Calculated properties

Al2O3 (space group Pbcn), Sn substituting for Al, 1 in 16 / r²SCAN+D3(BJ) (remark: doubtful: the cell isn't fully relaxed) / calculated widest gap near the Fermi level 3.823 eV / calculated gap between filled and empty levels 0.423 eV [measured: undoped Al2O3 (phase not stated): band gap = 9.0 eV (bulk)]
ZnWO4 (space group P2/c), Lu substituting for W, 1 in 4 / r2SCAN meta-GGA / calculated widest gap near the Fermi level 2.552 eV / calculated gap between filled and empty levels 0.000 eV